First-principles data

compound	symmetry	theory	remark	hole effective mass mh* harmonically averaged over directions [m₀]
trigonal Ca2MgS3	No. 164	WC	-	0.514
tetragonal KNa2BP2	No. 139	r²SCAN	-	0.992
rhombohedral LuRhF6	No. 148	r²SCAN	doubtful: two programs disagree under PBEsol	4.255
monoclinic ZnTeO4	No. 13	HISS	doubtful	1.569